DFT results

ordered Ge0.5Si0.5O2 [P21], (001) face, t_film = 7.1 Å
functional: optB88-vdW
remark: doubtful: it includes the strain energy of another functional's geometry
surface energy per unit area: 1.6 J/m2

Pb3SSe2 [Immm], (010) surface, 6.0 Å film
functional: r2SCAN
conduction band minimum below the vacuum level: 2.8 eV

ordered GeAs0.5P0.5, silicon at the arsenic position (site 3 of 3) in a sheet, dopant: Si, 11.1%
functional: PBE
total spin moment per cell: 1 Bohr magnetons
highest spin magnetic moment among all atomic sites: 0.192 Bohr magnetons

ScBS2O [Cc]
functional: PBE
hole eff. mass (directional harmonic avg.): 1.588 m_0
G_Hill: 43.57 GPa
Hill Young's modulus E_H: 111.3 GPa
Γ-point frequency of the computational cell's topmost phonon branch: 1205 cm⁻¹
Poisson's ratio (Hill): 0.278
longitudinal wave speed c_L in a polycrystal: 6.874 km s⁻¹